We ran ωB97X-D3(BJ) on the post-reaction complex for the gas-phase silyl transfer MoBr4 + Si2H6 → Mo(SiH3)Br3 + SiH3Br (triplet state) and found that its S − ΣS(free reactants) at 298 K, 1 bar is -132.0 J/(mol K), its Hirshfeld charge of the first reactant fragment is 0.00 e and its sum of atomic spin populations over the first reactant is 1.95.
We ran r2SCAN + Boltzmann transport with a constant mean free path on L12 AlPt3 (structure optimized with r2SCAN) (remark: this method missed its lab check; the lattice has imaginary phonons at 295 K in one or more functionals) and found that its initial slope dρ_H/dB of the ordinary Hall resistivity at 295 K (negative if electron-like) is 1.96 ×10⁻¹⁰ m³/C.
When the reaction H2(g) + C2H5* → H* + C2H6(g) (exchange with a surface group; the molecule's H atom bonds to the surface group's C atom, and the rest of the molecule stays on the surface) at a surface Ga atom on otherwise clean GaN(11-20) (a neighbouring N bears H, 1.14 nm² cell) is calculated with rev-vdW-DF2//r2SCAN+rVV10 (remark: not checked against measurements), the activation energy from the adsorbed state is 1.56 eV, the energy of the transition state above the separated reactants is 1.46 eV, the E_a,rev (from adsorbed products) is 1.83 eV and the overall barrier height, largest energy difference between any state and a later, higher one, counting desorption is 1.56 eV.
We ran rev-vdW-DF2//r2SCAN+rVV10 on the reaction O-H* + AlHMe2 → O-AlHMe* + CH4 (AlHMe2 = hydridodimethylaluminium) on methylated amorphous SiO2 with 2.8 × 10¹⁴ Si-CH3/cm² and 1.4 × 10¹⁴ OH/cm² (SiOCH model) (1.45 nm² periodic slab model) (remark: r2SCAN+rVV10 missed its lab check on barriers; one patch of a glass that a learned potential made; the slab may have a lower form) and found that its activation barrier from the adsorbed state is 0.51 eV and its saddle-point energy relative to the isolated reactants is -0.49 eV.
When an O vacancy near the interface of amorphous Al2O3 on ZnO(11-20) (2.3 Å into the ZnO from interface 1, total charge +1, reaction: H in the O vacancy → the vacancy + H on a nearby anion) is calculated with DFT-HSE06 (remark: one path at one site in one model; not checked against measurements), the forward reaction barrier is 1.60 eV.
We ran ωB97X-D3(BJ) on gaseous SiF2(NH2)2 (name: diaminodifluorosilane) and found that its Si–F distance (center to ligand) is 1.597 Å, its Si–N distance (center to ligand) is 1.688 Å, its F-Si-F bond angle is 104 deg, its smallest angle between Si–F and Si–N bonds at the same Si atom is 105 deg, its largest ∠F–Si–N is 116 deg and its N-Si-N bond angle is 111 deg.
When the gas-phase reaction BMe2(OEt) → BHMe2 + MeCHO is calculated with transition-state theory on r2SCAN-D4//PBE0-D3(BJ) (remark: not checked against measurements), the log10 of the high-pressure-limit unimolecular rate constant k∞ in s⁻¹ at 200 °C is -10.3, the log10 of the high-pressure-limit unimolecular rate constant k∞ in s⁻¹ at 300 °C is -6.1 and the log10 of the high-pressure-limit unimolecular rate constant k∞ in s⁻¹ at 400 °C is -3.2.
We ran r2SCAN-D4//ωB97X-D3(BJ) on the gas-phase ion-pair formation e⁻ + PhPO3H2 → C6H6O2P⁺ (SMILES O=[P](O)c1ccccc1) + OH⁻ + e⁻ (parent molecule: phenylphosphonic acid) (remark: not checked against measurements) and found that its reaction threshold energy from thermochemistry at 0 K is 10.12 eV.
We ran DFT (LDA) on In-substituted AlN in the layered hexagonal phase, kept flat, with In at 33.3% cation-site occupancy (unstressed, disorder represented by a single Al32In16N48 quasirandom cell) (remark: not checked against measurements) and found that its a-axis lattice parameter is 3.407 Å and its cell parameter c is 4.456 Å.
We ran scalar-relativistic CCSD(T) on an isolated pair of neutral Mn and Re atoms (lowest electronic state found, head-on collision, by centre-of-mass energy) (remark: not checked against measurements; lacks spin-orbit coupling, which matters here) and found that its turning-point distance for a collision energy of 10 eV is 1.465 Å and its turning-point distance for a collision energy of 30 eV is 1.273 Å.
When Zn/W co-substituted anatase TiO2 with 1 Zn and 1 W on the Ti sublattice per 8 f.u. (lowest-energy configuration found, relaxed to zero stress, space group P-42m) is calculated with r2SCAN+rVV10 (remark: not checked against measurements), the average distance from Ti to its bonded neighbors is 1.945 Å, the minimum Ti bond distance d_min is 1.866 Å, the ECoN(Ti) is 5.9, the largest deviation of Ti from its ideal lattice site is 0.08 Å, the average distance from Zn to its bonded neighbors is 2.048 Å and the minimum Zn bond distance d_min is 2.022 Å.
We ran r2SCAN+rVV10 on a Cl atom (in Cl4Mo; bonded to Mo, and to Co of the surface; one of 2 alike) of reacted MoCl5 (split into Cl4Mo (on Co) and Cl (on Co)) on pristine cobalt (0001) substrate (coverage 1.19 × 10¹⁴ cm⁻²) (remark: other products may be lower) and found that its internuclear distance of the chlorine-molybdenum bond is 2.41 Å, its length of the Cl-Co bond to the substrate is 2.38 Å and its height relative to the topmost heavy atom of the surface before adsorption is 2.5 Å.
When the gas-phase ligand exchange Ru(EtCp)(dmpd) + AlH3 → RuH(dmpd) + AlH2(EtCp) (dmpd: 2,4-dimethylpentadienyl) is calculated with ωB97M-V//ωB97X-D3(BJ), the Eckart-barrier tunneling enhancement factor at the highest saddle point at 100 °C is 1, the Eckart-barrier tunneling enhancement factor at the highest saddle point at 200 °C is 1, the Eckart-barrier tunneling enhancement factor at the highest saddle point at 300 °C is 1 and the Eckart-barrier tunneling enhancement factor at the highest saddle point at 400 °C is 1.
We ran B3LYP-D4/C-PCM on the intermediate minimum on the reaction profile for Si–O scission by the F⁻ anion in the water-solvated SiO2 model cluster Si(OH)3-OSiF3 (3 further explicit waters, etchant at 1 mol/L, associative path; at this point: adduct) and found that its Si–O distance to the leaving group is 1.765 Å, its Si–F distance to the incoming group is 1.737 Å and its new bond–leaving group bond angle is 179 deg.
We ran r2SCAN on HSE06 geometries on Os(i) in Si (elemental silicon) (charge +1, spin 1/2, about D2d symmetry, nucleus: Si with 4 Si at 2.36 to 2.38 Å and 1 Os at 2.75 Å, 2.75 Å from the atom with the most spin, mean of 2 alike) (remark: sensitive to the k-mesh) and found that its N↑ − N↓ in the atom's Voronoi cell is 0.016 electrons.
We ran DFT-r2SCAN on C interstitial at the coincidence-site-lattice interface between Al3Sc(111) and Ta-terminated TaN(0001) with the WC structure (one solute per 0.87 nm² of interface, lattice-matched at 1:4 surface cells with a 0° twist, mismatch strain of -1.6% and -1.6% taken up by TaN) (remark: this method missed its lab check; an idealized interface, with no sites tried inside the TaN; a lower, rearranged form isn't counted; the host has moments that may be an artifact; the conductor would break within itself first) and found that its Rice-Wang ΔW_sep per solute, solute retained on the cleaved Al3Sc surface (< 0 embrittling) is -0.03 eV and its change in ideal work of separation per unit area on solute segregation, solute remaining on the Al3Sc surface is -0.01 J m⁻².
We ran HSE06 on r2SCAN geometries on an O atom (bonded to 1 In and 4 Zn; 3.71 Å from the defect) at interstitial H (charge -1; as H on metal; nearest metals Zn at 1.7 Å, Zn at 1.8 Å, In at 2.8 Å, Zn at 2.9 Å and Zn at 3.1 Å) in amorphous In-Zn oxide (In:Zn = 1:1) (remark: such values missed their lab check; a learned potential made the glass; usually not the lowest form at this charge) and found that its nuclear quadrupole coupling constant C_Q of ¹⁷O is 2.98 MHz.
When TaCp(CO)3 adsorbed on Si-terminated TaSi2(10-12) is calculated with RPBE//rev-vdW-DF2 (remark: the same calculation in rev-vdW-DF2 missed its lab check; the surface itself rearranges), the formation energy ΔE_f with respect to solid tantalum and gaseous CH4, H2O and H2 is 11.54 eV.
We ran LAK on r2SCAN geometries on an O atom (bonded to 2 In, 1 Ga and 1 Zn; 2.49 Å from the defect) at an O vacancy holding two H (charge +2; as one H on metal and a hydroxyl; the missing O was bonded to 2 In, 1 Ga and 1 Zn; nearest metals Ga at 2.0 Å, In at 2.2 Å, Zn at 2.5 Å, In at 2.5 Å and Zn at 3.2 Å) in am-InGaZnO4 (remark: such values missed their lab check; a learned potential made the glass) and found that its nuclear quadrupole coupling constant C_Q of ¹⁷O is -0.85 MHz.
We ran DFT-r2SCAN on Si substituting for Co at the coincidence interface of Si-terminated CoSi2(111) with Ru(0001) (one antisite atom per 0.86 nm², matched at 7:13 surface cells, rotated by 5.2°, Ru strained by 2% and 2%) (remark: this method missed its lab check; an idealized interface, with no sites tried inside the Ru; the conductor would break within itself first) and found that its Rice–Wang change in W_sep per antisite atom for the antisite on the Ru-side fracture surface (negative if embrittling) is -0.11 eV and its change in the work of separation per area (antisite atom on the Ru fracture surface) is -0.02 J/m².
When the step from cyclo[CCH2CH2CH(O)CHCH2CH2CH]* and O* (initial state) to cyclo[CCH(O)CH2CH2CCHCH2CH2]* and OH* (final state) on the Rh(111) facet is calculated with rev-vdW-DF2 (remark: this method missed its lab check), the activation energy relative to the separately adsorbed reactants is 1.11 eV.
We ran ωB97M-V//ωB97X-D3(BJ) on gaseous HfCl2(Me-amd) (name: dichloro(N,N'-dimethylacetamidinato)hafnium) (remark: not checked against measurements) and found that its adiabatic IE is 5.41 eV.
We ran ωB97M-V//ωB97X-D3(BJ) on gaseous YClBr (name: bromochloroyttrium) (remark: not checked against measurements) and found that its adiabatic electron affinity E_ea is 1.64 eV.
We ran HISS on an O vacancy near the interface of SiO2 on Si0.75Ge0.25(001) strained to Si (0.2 Å into the Si0.75Ge0.25 from interface 2, at a site bonded to 2 Si, Fermi level at the VBM of Si0.75Ge0.25, against O2 molecules) (remark: one site in one model; not checked against measurements) and found that its formation energy (q = +2) is 7.55 eV and its formation energy (q = 0) is 5.71 eV.